Calculated properties

With r²SCAN with HSE06 band edges, we obtain for a H$_{\mathrm{O}}$ center in α-quartz SiO$_2$ (remark: this method missed its lab check) a q$_{max}$ (stable charge states) of 1 e and a lowest stable defect charge state of -1 e.

With LAK on r²SCAN geometries, we obtain for an O atom (bonded to 1 In and 2 Ga; 2.56 Å from the defect) at interstitial H (charge -1; as H on metal; nearest metals In at 1.9 Å, Zn at 1.9 Å, In at 2.3 Å, Ga at 3.1 Å and In at 3.3 Å) in amorphous InGaZnO4 of low density (4.75 g/cm³) (remark: such values missed their lab check; a learned potential made the glass; usually not the lowest form at this charge; includes a lasting rearrangement of the glass) a C_Q(¹⁷O) of 4.84 MHz.

Calculations on the reaction Ru(C6H6)(chd)* → Ru(cyclo[CH2CHCHCHCHCH])(C6H6)* + H* on Ru(0001) precovered with 7.5 NH per nm² (1.59 nm² cell, chd: 1,3-cyclohexadiene) with harmonic transition-state theory on r²SCAN+rVV10//rev-vdW-DF2 (remark: the same calculation in rev-vdW-DF2 missed its lab check on clean surfaces' barriers; any barrier to entering the layer is left out; may be too fast, as any rise to the separated fragments isn't counted) yield a log10 of the reactive sticking coefficient at 300 °C, neglecting site blocking by the layer of -1.9.

With r²SCAN+rVV10, we obtain for 3-hexyne adsorbed on amorphous HfO2 with 6.7 OH per nm² (not dissociated, surface concentration 0.84E14 cm-2) (remark: one small patch, and a learned potential made the glass) a surface deformation energy of 0.14 eV, an E(adsorbate in adsorbed geometry) − E(relaxed free adsorbate) of 0.04 eV, an adsorbate-surface interaction energy relative to the deformed fragments of -1.16 eV and a nonlocal correlation contribution to the adsorption energy (dispersion) of -0.58 eV.